Task: estimate the PBEsol result for YFeNi₂Pt₂ in Amm2, no. 38.
Answer: E_f -0.49 eV per atom